Computed values

| Formula | Space group | System | Theory | Result |
|---|---|---|---|---|
| Al1 B1 In2 N4 | P3m1 | 2:2 superlattice | vdW-DF-cx | E_f -0.29 eV atom⁻¹ |
| Au2 Er1 Th1 | Pmma | 1:1 superlattice | DFT-PBEsol | density ρ 13.50 g/cm^3; average distance from each atom to its closest neighbor 2.993 angstrom; a-axis lattice constant 4.630 angstrom; unit cell dimension b 3.819 angstrom; cell parameter along the c axis 11.04 angstrom; average nearest-neighbor distance around Th (CN = 7) 3.099 angstrom |